Calculated properties

1. hexagonal Cd(10-10) on a hexagonal ZnO(10-10) substrate: r2SCAN+rVV10 (remark: this method failed a lab check: work of separation) work of separation W_sep 1.23 J/m2
2. K(110) coating on SrO-terminated SrTiO3(001) (cubic perovskite type): r2SCAN+rVV10 (remark: this method failed a lab check: a work of adhesion's change between two substrates) work of separation W_sep 0.31 J/m2, adhesion energy Wad (capped at twice the metal's surface energy) 0.26 J/m2, Young's contact angle 0 degrees
3. Pm-3n V3Sb(110) on Pnma SrY2O4(001): r2SCAN+rVV10 (remark: this method failed a lab check: work of separation) work of separation W_sep 2.19 J/m2
4. P63mc GaN(10-10) on Pnma YAlO3(110): r2SCAN+rVV10 work of separation W_sep 2.08 J/m2, minimum interfacial distance 1.87 Å, interface dipole potential 0.65 eV
5. hexagonal Sm(0001) on a trigonal SrSb2O6(11-20) substrate: r2SCAN+rVV10 (remark: this method failed a lab check: work of separation) work of separation W_sep 5.70 J/m2
6. Cm ScAl3N4(010) [wurtzite (11-20)] on Cmc21 Ca3Ti2O7(110): r2SCAN+rVV10 work of separation W_sep 2.49 J/m2, minimum interfacial distance 1.77 Å, interface dipole potential 0.62 eV
7. tetragonal AgGaS2(110) on a rhombohedral KHoS2(10-11) substrate: r2SCAN+rVV10 work of separation W_sep 0.62 J/m2, minimum interfacial distance 2.27 Å, interface dipole potential 1.91 eV
8. P63/mmc Ti3Al(20-21) on P-4m2 AlInAs2(100) [zincblende (110)]: r2SCAN+rVV10 (remark: this method failed a lab check: work of separation) work of separation W_sep 2.28 J/m2
9. trigonal Ge2Sb2Te5(0001) on a stannite Ag2ZnSnS4(110) substrate: r2SCAN+rVV10 work of separation W_sep 0.33 J/m2, minimum interfacial distance 2.73 Å, interface dipole potential -1.10 eV
10. monoclinic Ba3P14(10-1) on a trigonal SnS2(0001) substrate: r2SCAN+rVV10 work of separation W_sep 0.24 J/m2, minimum interfacial distance 3.03 Å, interface dipole potential -1.52 eV
11. P-6m2 NbN(10-10) on 4H SiC(10-10): r2SCAN+rVV10 (remark: this method failed a lab check: work of separation) work of separation W_sep 1.79 J/m2
12. fcc Au(110) on a monoclinic Ba3As14(010) substrate: r2SCAN+rVV10 (remark: this method failed a lab check: work of separation) work of separation W_sep 1.11 J/m2
13. cubic YMg(110) on a rhombohedral LiNbO3(11-20) substrate: r2SCAN+rVV10 (remark: this method failed a lab check: work of separation) work of separation W_sep 2.34 J/m2
14. trigonal Si3N4(10-10) on a rhombohedral Bi2Te3(0001) substrate: r2SCAN+rVV10 work of separation W_sep 0.72 J/m2, minimum interfacial distance 2.06 Å, interface dipole potential -0.18 eV
15. Cm AlGa3N4(010) [wurtzite (11-20)] on Fm-3m Xe(111): r2SCAN+rVV10 work of separation W_sep 0.22 J/m2, minimum interfacial distance 3.24 Å, interface dipole potential 0.58 eV
16. monoclinic Ba2Bi2O5(100) on a trigonal HfS2(0001) substrate: r2SCAN+rVV10 work of separation W_sep 0.53 J/m2, minimum interfacial distance 2.00 Å, interface dipole potential -2.10 eV